HSE06 predicts that a neutral vacant O site in CuAcTeO$_6$ (space group P312) (vs. pure elements, 27 atoms/cell) (remark: doubtful: two programs disagree under PBEsol) has a formation energy E$_f$ of 1.06 eV.
PBEsol predicts that a neutral O interstitial defect in AlLiRb$_2$H$_6$ (space group P$\bar{3}$m1) (vs. pure elements, 60 atoms/cell) has a formation energy E$_f$ of -3.73 eV.